First-principles data

| Crystal | Space group | Case | Method | Remark | Result |
|---|---|---|---|---|---|
| TiAuAl | #107 | - | r2SCAN | - | density of states N(E) averaged over approximately E_F ± 0.4 eV 0.552 states/eV per atom |
| TiCu8 | #139 | (100) surface, 7.7 Å film | OFR2 | - | computed band-gap energy 0.00 eV |
| HgZn2S2Se | #160 | P_{S} center (next to 4 Zn), 1 in 8 | PBEsol | doubtful | total spin magnetic moment of the cell 0.312 Bohr magnetons; largest local magnetic moment (spin contribution) 0.044 Bohr magnetons |
| Mg14SiSb | #187 | neutral v_{Mg} center (next to 12 Mg), 32-atom cell, from the pure elements | PBEsol | - | formation energy 0.95 eV |